{"formula": "α-cristobalite SiO2(101) slab terminated by 4.9 single Si–OH groups per nm² of surface", "case": "etch step (*O)3Si(CH3) + HF(g) → (*O)3SiF + CH4(g) (HF replacing CH3), 1.63 nm² cell", "xc": "r²SCAN+rVV10", "highest occupied level of the slab (after the step, with any gaseous product gone, relative to vacuum) [eV]": -8.18, "lowest unoccupied level of the slab (after the step, with any gaseous product gone, relative to vacuum) [eV]": -1.57, "change in the cell's outward dipole (after the step, with any gaseous product gone, from the surface before the step) [e Å]": -0.22}
{"formula": "clean (111) facet of Cu", "case": "tetrakis(dimethylamido)hafnium adsorbed on a full inhibitor layer of benzenethiol (bound by PhSH → C6H5S* + ½ H2; 5.4 per nm²), less one molecule per cell,, 1.48 nm² cell", "xc": "transition-state theory on optB88-vdW//r²SCAN+rVV10", "remark": "not checked against measurements; with estimated vibrations", "log10 of the rate constant of molecular desorption in s⁻¹ (150 °C)": 10.4, "log10 of the rate constant of molecular desorption in s⁻¹ (250 °C)": 12.1}
{"formula": "the gas-phase ion-pair formation e⁻ + MoOCl(NEt2) → MoO(NEt2)⁺ (rearranged) + Cl⁻ + e⁻", "xc": "ωB97M-V//ωB97X-D3(BJ)", "remark": "not checked against measurements; a ground state's spin is unsure", "thermochemical threshold energy at 0 K [eV]": 7.54}
{"formula": "4H-SiC", "sg": "P63mc", "case": "Ir on Si's site, on the hexagonal site of Si, net spin 0 μB at charge +1 and 1 μB at charge 0", "xc": "DD-r²SCAN", "remark": "from an extrapolated curve; such barriers missed their lab check, and real ones can be far lower", "classical capture barrier from the configuration-coordinate curves (electron capture at charge +1) [eV]": 1.34}
{"formula": "bare TiN(100)", "case": "reaction HfCpCl3 → C5H4Cl3Hf* + H* (by C-H scission, with the H going to the surface's N; HfCpCl3 = trichloro(cyclopentadienyl)hafnium), 1.16 nm² cell", "xc": "rev-vdW-DF2//r²SCAN+rVV10", "remark": "r2SCAN+rVV10 missed its lab check on barriers", "activation barrier (from the adsorbed state) [eV]": 1.01, "transition-state energy (relative to the separated reactants) [eV]": -1.24}
{"formula": "the gas-phase reaction TiCl4(NMe3) → TiCl4 + NMe3", "xc": "a collision-limit estimate on PBE0-D3(BJ)", "remark": "not checked against measurements; at the collision or kT/h limit", "log10 of an upper bound on the high-pressure rate constant in s⁻¹ (400 °C)": 13.1}
{"formula": "amorphous Al2O3 with 7.2 OH per nm²", "case": "reaction O-H* + Ru(EtCp)2 → O-Ru(EtCp)* + EtCpH (Ru(EtCp)2 = bis(ethylcyclopentadienyl)ruthenium) at a full inhibitor layer of ethanol (bound by EtOH + OH* → C2H5O* + H2O; 5.4 per nm²), 1.11 nm² cell, gas at 10 Pa", "xc": "transition-state theory on r²SCAN+rVV10", "remark": "not checked against measurements; a higher saddle may lie on the way; from a constrained structure, not a true saddle; one patch of a glass that a learned potential made; the slab has a lower form; with estimated vibrations", "Arrhenius activation energy of the reaction from the adsorbed state (250 °C) [eV]": 4.40, "log10 of the prefactor of the reaction from the adsorbed state in s⁻¹ (250 °C)": 11.9, "log10 of the rate constant of the reaction from the adsorbed state in s⁻¹ (250 °C)": -30.5, "log10 of the reaction probability per collision (250 °C)": -42.5}
{"formula": "vapor-phase conversion of Ga(CH3)3 and BCl3 into Ga(CH3)2Cl and BCl2CH3 by exchange of ligands", "xc": "transition-state theory with Eckart tunneling on ωB97M-V//ωB97X-D3(BJ)", "remark": "not checked against measurements", "log10 of the reaction probability per collision (100 °C, high-pressure limit)": -8.6, "log10 of the reaction probability per collision (200 °C, high-pressure limit)": -7.9, "log10 of the reaction probability per collision (300 °C, high-pressure limit)": -7.4, "log10 of the reaction probability per collision (400 °C, high-pressure limit)": -7.0}
{"formula": "gaseous AsH2Cl", "case": "name: chloroarsine", "xc": "ωB97X-D3(BJ)", "zero-point energy [eV]": 0.465}
{"formula": "alpha-gallium nitride", "case": "platinum interstitial, net spin 1 μB at charge +1 and 0 μB at charge 0", "xc": "HISS", "remark": "such barriers missed their lab check, and real ones can be far lower", "classical capture barrier from the configuration-coordinate curves (electron capture at charge +1) [eV]": 0.59, "Marcus capture barrier (electron capture at charge +1) [eV]": 0.96, "Marcus capture barrier (hole capture at charge 0) [eV]": 0.17}
{"formula": "CH3CHCH2* → CH2CHCH2* + H* step on the Si-terminated PtSi(011) slab (axes b < a < c)", "xc": "RPBE//rev-vdW-DF2", "remark": "no saddle, as the path falls straight to the products", "energy of the proposed path's top above the adsorbed reactant [eV]": 1.11, "energy of the proposed path's top relative to the gas-phase reactant [eV]": 0.01}
{"formula": "(2×1)-reconstructed Si(100) surface with one H per dimer atom, to which 3.4 HF per nm² are then added", "case": "recoil ejection of SiF3 from the surface, kick along the outward normal to the group SiF3 as a whole, which has 1 Si-Si bond to the surface and whose Si lies 1.08 Å below the highest atom, 1.18 nm² cell at 0 K", "xc": "HSE06 on r²SCAN geometries", "remark": "the same calculation in r2SCAN missed its lab check on differences between elements' cohesive energies", "frozen-atom removal energy (to take neutral SiF3 far away with every atom frozen) [eV]": 3.18}
{"formula": "P21/c HfO2 with 6.25% of the cations replaced by Al and 6.25% by P", "case": "stress-free, one quasi-random Hf28Al2P2O64 cell", "xc": "DFT (LDA)", "mean static permittivity (at fixed strain)": 16.5, "lowest principal static permittivity (at fixed strain)": 14.1, "middle principal static permittivity (at fixed strain)": 16.5, "highest principal static permittivity (at fixed strain)": 18.8}
{"formula": "tungstenite (tungsten disulfide)", "sg": "P63/mmc, #194", "case": "copper dopant on a tungsten site", "xc": "r²SCAN+rVV10 with HSE06 band edges", "remark": "a lower state may be missing; this method missed its lab check on levels", "zero phonon line (hole capture at charge -2) [eV]": 1.19, "relaxation energy (hole capture at charge -2) [eV]": 0.04, "emission width at 300 K (hole capture at charge -2) [eV]": 0.11}
{"formula": "bare amorphous InGaZnO4 substrate", "case": "In atom (in C4H10In; bonded to 2 C, and to 2 O of the surface) of reacted InEt3 (split into C4H10In (on O) and C2H5 (on In)), coverage 0.86 per nm²", "xc": "PBEsol ΔSCF on r²SCAN+rVV10 geometries", "remark": "its lab check passed, but had no case like this; one small patch, and a learned potential made the glass; its calibration, in a metal, may not carry over; other products may be lower", "core-level In 3d5/2 binding energy (from the vacuum level of the adsorbate-free surface, calibrated to one measured line) [eV]": 450.05}
{"formula": "bare W(110)", "case": "reaction MoCl5 → MoCl4* + Cl* at a full inhibitor layer of diethyl disulfide (bound by Et2S2 → 2 C2H5S*; 2.7 per nm²), less one molecule per cell,, 1.48 nm² cell", "xc": "optB88-vdW//r²SCAN+rVV10", "remark": "not checked against measurements; the inhibitors move aside, over an unknown barrier", "reaction energy (from the separated reactants to the adsorbed products) [eV]": -5.64}